formula & system & theory & remark & result \\
\hline
unmodified α-Al$_{2}$O$_{3}$(0001) surface & ligand transfer O* + NbCl5 → O-NbCl4* + Cl*, which hands Cl to a top Al atom (originally bonded to 3 O), 1.37 nm² supercell & r2SCAN+rVV10 & - & chlorine-aluminum distance in the transition-state geometry, for the bond that forms 2.14 Å; niobium-oxygen distance in the transition-state geometry, for the bond that forms 2.20 Å; Nb-Cl separation at the saddle point (bond broken in the reaction) 3.04 Å; ν$_{imag}$ of the transition state (lower bound) 88 cm-1 \\
α-AlF$_{3}$(01$\bar{1}$2), 5c site & ligand transfer F* + TiCl4 → Cl* + TiFCl3, which hands Cl to a top Al atom (originally bonded to 5 F), 1.92 nm² supercell & r2SCAN+rVV10 & the saddle may be that of another motion & chlorine-aluminum distance in the transition-state geometry, for the bond that forms 2.17 Å; titanium-fluorine distance in the transition-state geometry, for the bond that forms 1.87 Å; Ti-Cl separation at the saddle point (bond broken in the reaction) 4.35 Å; ν$_{imag}$ of the transition state (lower bound) 19 cm-1 \\